Calculated properties

Task: estimate the harmonic transition-state theory on RPBE//rev-vdW-DF2 result for the reaction Al(CH2CHCH2)(C2H5)* → Al(CH2CHCH2)* + C2H5* on Al/Ir-terminated IrAl(110).
Answer: log10 k_fwd (s⁻¹) at 200 °C 0.8, log10 k_fwd (s⁻¹) at 300 °C 2.8, log10 k_fwd (s⁻¹) at 400 °C 4.2 and log10 of the backward rate constant in site⁻¹ s⁻¹ at 300 °C and unit coverages 7.4

Q: What does DFT (r2SCAN) give for interstitial F in Ta3N5 (space group Cmcm) (remark: the guest may have taken a host atom's site)?
A: The dNN(F–Ta) at q = +3 is 2.14 Å.

Q: What does B3LYP-D4/C-PCM with no outer waters give for Co(C3H6NO2)(H2O)4⁺ (aq) (octahedral, quartet, ligand bound by 1 amine N and 1 carboxyl O; ligand, in any protonation state: β-alaninate)?
A: The highest ν_harm is 3831 cm-1.

Q: What does r2SCAN+rVV10 give for a free-standing (001) slab of polar orthorhombic (Pca21) HfO2 with 6 cation layers (polar axis along c, 4 H2O adsorbed on each surface and 1 H⁺ transferred from the positive to the negative surface per 26 Å² cell) (remark: not checked against measurements; some molecules are loosely bound and turn easily; sensitive to the arrangement of H; the k-mesh can miss a band edge)?
A: The electron affinity (EA) based on the bulk conduction band edge, on the face with positive polarisation charge is 1.61 eV and the bulk-referenced electron affinity (negative polarization face) is 1.66 eV.

Task: estimate the ωB97M-V//ωB97X-D3(BJ) result for gaseous GeHEt2 (name: diethylhydridogermanium).
Answer: change in cation energy upon geometry optimization from the neutral structure -0.89 eV and anion energy change on optimisation from the neutral molecule's geometry -0.62 eV

Q: What does PBE0-D3(BJ)/SMD//B3LYP-D4 with no outer waters give for the aqueous conversion of [Ta(O2)3(H2O)2]⁻ (distorted dodecahedral, singlet, ligand bound by 6 O) to [Ta(H2O2)(O2)2(OH)2]⁻ (pentagonal bipyramidal, singlet, ligand bound by 4 O and 1 OH, protonated at O and coordinated O) (balanced by liquid water; ligand, in any protonation state: peroxide) (remark: not checked against measurements)?
A: The ΔG° at 25 °C is 2.8 kJ/mol.

Task: estimate the r2SCAN+rVV10 result for the reaction La-O + H2O → La-OH + H-O of one molecule with one La-O bond in amorphous LaAlO3 (mean over 3 typical bonds) (remark: this method missed its lab check on reaction energies; a learned potential made the glass; the search is unsure in glasses with a metal; many such bonds gave no path; at some sites the attacked bond doesn't fully break; at some sites it includes a lasting rearrangement of the glass).
Answer: energy change on reaction, starting from the free gas and the gas-free glass (negative when favoured) -0.38 eV

Q: What does r2SCAN + dilute-defect thermodynamics give for orthorhombic ZrAl (space group Cmcm) (0.2 atomic percent excess zirconium) (remark: this method missed its lab check on diffusion in compounds)?
A: The effective activation energy for Al vacancy-mediated diffusion along the a axis at 300 °C (formation + migration) is 3.68 eV, the effective activation energy for Zr vacancy-mediated diffusion along the a axis at 300 °C (formation + migration) is 5.34 eV, the apparent a-axis diffusion activation energy at 300 °C, Al antisite–vacancy complex mechanism, formation plus migration is 7.87 eV, the apparent a-axis diffusion activation energy at 300 °C, Zr antisite–vacancy complex mechanism, formation plus migration is 2.98 eV, the apparent activation energy of a-axis diffusion by the Al interstitial mechanism at 300 °C, including defect formation and migration is 3.89 eV and the apparent activation energy of a-axis diffusion by the Zr interstitial mechanism at 300 °C, including defect formation and migration is 4.16 eV.

Task: estimate the B2GP-PLYP-D3(BJ)//ωB97X-D3(BJ) result for gaseous RuH2Cl (name: chlorodihydridoruthenium) (remark: not checked against measurements).
Answer: anion VDE 2.49 eV

Task: estimate the r2SCAN-D4//ωB97X-D3(BJ) result for electron-impact dissociative attachment of SeO2Br2 gas forming SeOBr2 and O⁻ (remark: not checked against measurements).
Answer: 0 K thermochemical limit for the reaction 0.86 eV

Task: estimate the r2SCAN ΔSCF result for Mg at the Ga position in zinc-blende GaAs (space group F-43m) (charge -1, atom: Ga with 4 As at 2.42 to 2.47 Å, 4.0 Å from the defect) (remark: such values missed their lab check, which had only other elements; one k-point can split like atoms by about 0.3 eV).
Answer: Ga 2p core-level shift (CLS) referenced to the ideal bulk crystal -0.27 eV, initial-state component of the gallium 2p XPS chemical shift, referenced to the defect-free host -0.28 eV and ΔEB(Ga 2p) due to final-state effects (vs. the pristine host) 0.01 eV

Task: estimate the r2SCAN-D4//ωB97X-D3(BJ) result for the gas-phase dissociative electron attachment e⁻ + AsOI → AsO + I⁻ (remark: not checked against measurements).
Answer: 0 K thermochemical limit for the reaction -0.67 eV

Q: What does DFT (r2SCAN) give for an O atom (bonded to 1 In, 1 Ga and 1 Zn; 3.42 Å from the defect) at an O vacancy holding one H (charge +1; as H on metal; the missing O was bonded to 2 Ga and 1 Zn; nearest metals Ga at 1.8 Å, Ga at 1.9 Å, Zn at 2.6 Å, Zn at 3.0 Å and Zn at 3.2 Å) in low-density a-InGaZnO4 (ρ = 5.24 g/cm³) (remark: not checked against measurements; a learned potential made the glass; without the cell's charged background, about 0.2 eV higher per unit of positive charge; with the core hole its sign may differ)?
A: The initial-state chemical shift of the O 1s binding energy from its mean in the defect-free film is -0.05 eV and the defect-induced initial-state shift in the O 1s binding energy of the same atom is 0.04 eV.

Task: estimate the hybrid DFT (HSE06) result for hexagonal Nb7Ru6B8 (space group P6/m) (r2SCAN-relaxed structure).
Answer: average Fermi velocity 3.88 ×10⁵ m/s

Task: estimate the PBEsol on r2SCAN+rVV10 geometries result for C on the N site at the 180° domain boundary on the (10-10) plane in wurtzite AlN (zigzag IDB*, εxx = εyy = -2% with z along the polar axis, charge q = -1, 1 defect per 92 Å² of domain wall, wall displaced as a flat plane) (remark: not checked against measurements).
Answer: barrier to domain-wall motion in the defect-free reference, same wall area 3.561 eV

Q: What does transition-state theory with Eckart tunneling on PW6B95-D3(BJ)//ωB97X-D3(BJ) give for the bimolecular gas-phase abstraction step CH3 + WBr5 → CH3Br + WBr4 (remark: not checked against measurements; overstated, as the saddle lies below the reactants; strong spin-orbit coupling is left out)?
A: The log₁₀[k∞(100 °C)/(cm³ molec⁻¹ s⁻¹)] is -11.5, the log₁₀[k∞(200 °C)/(cm³ molec⁻¹ s⁻¹)] is -11.7, the log₁₀[k∞(300 °C)/(cm³ molec⁻¹ s⁻¹)] is -11.8 and the log₁₀[k∞(400 °C)/(cm³ molec⁻¹ s⁻¹)] is -11.8.

Q: What does hybrid DFT (HSE06) give for V_Si-mediated Se_Si diffusion in 4H-SiC (path: the lowest for long-range travel within one plane, charge +1) (remark: a rival form or path lies close; the supercell may bias an open shell's anisotropy; not checked against measurements)?
A: The ΔP_min, lowest principal value of the transition-state elastic dipole tensor less the orientational average of the ground-state one (P > 0 for expansion) is 8.5 eV, the second-largest eigenvalue of the migration dipole tensor P_sad − ⟨Pgs⟩, ground state averaged over its orientations, positive sign for dilation is 10.3 eV and the maximum eigenvalue of the elastic dipole difference P_saddle − ⟨Pgs⟩, with ⟨ ⟩ the average over orientations (positive = expansive) is 27.0 eV.

Q: What does LAK give for hexagonal MgAu2Ga (space group P63/mmc) (r2SCAN-relaxed structure)?
A: The ballistic conductance per unit area across the (0001) plane is 0.359 ×10¹⁵ S/m², the ballistic conductance per unit area across the (10-10) plane is 0.606 ×10¹⁵ S/m², the ballistic conductance per unit area across the (11-20) plane is 0.577 ×10¹⁵ S/m² and the ballistic conductance per unit area across the (10-11) plane is 0.580 ×10¹⁵ S/m².

Q: What does LDA on r2SCAN+rVV10 geometries give for a freestanding (0001)-oriented film of wurtzite ZnO (P63mc, 4 cation layers thick) (2×2 lateral cell of 36 Å², positive face decorated with OH⁻ and negative face with H⁺, 2 per face per cell) (remark: not checked against measurements; sensitive to the arrangement of H)?
A: The vacuum level step across the film (positive-polarization side minus negative-polarization side) is -0.66 eV.

Task: estimate the harmonic transition-state theory on optB88-vdW//rev-vdW-DF2 result for the reaction Ru(EtCp)2* → Ru(EtCp)* + (EtCp)* on Ru(10-11) (remark: the same calculation in rev-vdW-DF2 missed its lab check on barriers; the saddle is mainly another motion than the bond's breaking).
Answer: log10 k_fwd (s⁻¹) at 200 °C 0.0, log10 k_fwd (s⁻¹) at 300 °C 2.4, log10 k_fwd (s⁻¹) at 400 °C 4.0, log10 of the backward rate constant in site⁻¹ s⁻¹ at 300 °C and unit coverages -23.5 and log10 of the reactive sticking probability at 300 °C -1.0

Q: What does CCSD(T)//PBE0-D3(BJ) give for the gas-phase reaction GaCl2(NHtBu) → GaCl2(NH2) + Me2C=CH2 (remark: not checked against measurements)?
A: The enthalpy of activation, ΔH‡, at T = 298 K for one step is 295.9 kJ/mol.

Q: What does DD-PBE0 give for one added water molecule (whole or as two hydroxyls) in amorphous In-Zn oxide (In:Zn = 2:1) (at a site beside a void where it rests at charge 0 as two hydroxyls, with O bonded to Zn at 1.94 Å, In at 2.18 Å, Zn at 2.23 Å, and O bonded to Zn at 2.20 Å, In at 2.20 Å, In at 2.21 Å) (remark: a learned potential made the glass; not checked against measurements, and a related check on crystals missed; one site in one model)?
A: The energy of the hydroxyl pair with respect to the undissociated molecule is -0.44 eV.

Q: What does CCSD(T)//ωB97X-D3(BJ) give for the gas-phase ion-pair formation e⁻ + isoprene → CH2CHCCH2⁺ + CH3⁻ + e⁻ (parent molecule: 2-methyl-1,3-butadiene) (remark: not checked against measurements)?
A: The 0 K thermochemical limit for the reaction is 11.39 eV.

Q: What does r2SCAN with semicore states give for a Ga atom (bonded to 4 O at 1.85 to 1.90 Å) in amorphous In-Ga-Zn oxide (In:Ga:Zn = 1:3:2) (defect-free, quenched sample 4) (remark: such values missed their lab check; a learned potential made the glass)?
A: The gallium-71 quadrupolar coupling C_Q is -10.1 MHz.